Simulation summary

| compound | space group | system | method | remark | p contribution to the site's PAW-sphere spin magnetisation [electrons] |
|---|---|---|---|---|---|
| InGaZnO4 | P2/m | pair made of a Li-for-Zn substitution and a N-for-O substitution (Li(Zn)–N(O)), Ga and Zn ordered in rows, charge +1, spin 1/2, on the O site with 2 Ga and 2 Zn at a mean 2.03 Å, about C1 symmetry, nucleus: O with 2 Ga at 1.89 to 1.90 Å, 1 Li at 2.00 Å and 1 Zn at 2.21 Å, 3.35 Å from the atom with the most spin | DFT-HSE06 | this charge is never the stable one | 0.012 |
| monoclinic HfO2 | P21/c | Co-for-Hf substitution (Co(Hf)), charge +2, spin 3/2, about C1 symmetry, nucleus: O with 3 Hf at 2.13 to 2.20 Å, 2.9 Å from the atom with the most spin | DFT-HSE06 | a lower, rearranged state exists; the ground state is unsure | 0.637 |
| quartz (SiO2) | P3221 | N-for-O substitution (N(O)), charge 0, spin 1/2, about C1 symmetry, nucleus: O with 2 Si at 1.61 Å, 2.69 Å from the atom with the most spin, the higher in isotropic coupling's size of 2 such | DFT-HSE06 | - | 0.028 |
| HfZrO4 | Pc | Al-for-Hf substitution (Al(Hf)), polar orthorhombic phase, Hf and Zr in alternate (001) planes, charge +1, spin 1, about C1 symmetry, nucleus: O with 2 Hf at 2.09 to 2.19 Å, 1 Zr at 2.23 Å and 1 O at 2.26 Å, 4.97 Å from the atom with the most spin | DFT-HSE06 | a lower, rearranged state exists | 0.302 |
| β-Si3N4 | - | pair made of an O-for-N substitution and a N-site vacancy (O(N)–V(N)), charge +1, spin 1/2, on the N site with 3 Si at a mean 1.73 Å and the N site with 3 Si at a mean 1.74 Å, about Cs symmetry, nucleus: N with 3 Si at 1.72 to 1.74 Å, 3.52 Å from the atom with the most spin, mean of 2 alike | DFT-HSE06 | this charge is never the stable one | 0.024 |
| β-Ga2O3 | C2/m | vacancy of Ga next to a vacancy of O, charge 0, spin 1/2, on the Ga site with 4 O at a mean 1.84 Å and the O site with 3 Ga at a mean 1.91 Å, about Cs symmetry, nucleus: O with 2 Ga at 1.96 to 1.98 Å, with the most spin | DFT-HSE06 | - | 0.735 |
| diamond-cubic Ge | Fd-3m | N on Ge's site, at the measured lattice, charge 0, spin 1/2, about C3v symmetry, nucleus: N with 4 Ge at 2.10 to 2.13 Å, part of the defect, 2.12 Å from the atom with the most spin | DFT-HSE06 | probably depends on the cell's size; sensitive to the k-mesh | -0.008 |
| alpha-Al2O3 | R-3c | N on O's site, charge 0, spin 1/2, about C2 symmetry, nucleus: O with 4 Al at 1.86 to 1.97 Å, 2.87 Å from the atom with the most spin, mean of 2 alike | DFT-HSE06 | - | 0.010 |